An N atom (in C8H20MoN3; bonded to C and Mo; accepting an H bond from O; one of 2 alike) of the adsorbed product of the step O-Mo(NtBu)2(NMe2)* + NH3 → O-Mo(NtBu)2(NH2)* + HNMe2 (earlier: Mo(NtBu)2(NMe2)2 binds at O-H and loses NMe2 as HNMe2) on α-cristobalite SiO2(101) with 4.9 single silanols per nm² (coverage 0.61 per nm²) was studied in r2SCAN+rVV10 (remark: the product may have lower forms), where its bond length N-C equals 1.45 Å, its bond length N-Mo equals 1.75 Å, its hydrogen-bond length from H to its acceptor (accepted from O) equals 2.32 Å and its height above the adsorbate-free surface's top heavy atom equals 2.1 Å.

Within r2SCAN+rVV10 on rev-vdW-DF2 geometries, an ordered monolayer of the thiol C11H24S (R-SH → RS* + H*, R = undecyl, H* on a surface anion) on pristine α-Al2O3(0001) (3.41 molecules/nm², 2 per cell) (remark: this kind of calculation missed its lab check; such changes were mostly too negative) is found to have a change in work function on coating (the step in the vacuum level, with no band bending) of 1.06 eV.

Within HSE06, substitutional cobalt in diamond cubic silicon (N↑ − N↓ equivalent to 1 μB at q = 0 and 2 μB at q = -1) (remark: may be a broken-symmetry spin state; such energies were too low in their lab check) is found to have a vertical emission energy if radiative (electron capture at charge 0) of 0.47 eV, a vertical photoionization energy (electron release from charge -1) of 0.71 eV, a vertical emission energy if radiative (hole capture at charge -1) of 0.43 eV and a vertical photoionization energy (hole release from charge 0) of 0.67 eV.

Within scalar-relativistic Hartree-Fock, the lithium–ruthenium neutral-atom pair in isolation (lowest state found, referenced to the free atoms) (remark: not checked against measurements) is found to have an interaction energy (1.4 Å apart) of 5.507 eV, an interaction energy (1.5 Å apart) of 3.950 eV, an interaction energy (1.6 Å apart) of 2.866 eV, an interaction energy (1.8 Å apart) of 1.478 eV and an interaction energy (2 Å apart) of 0.673 eV.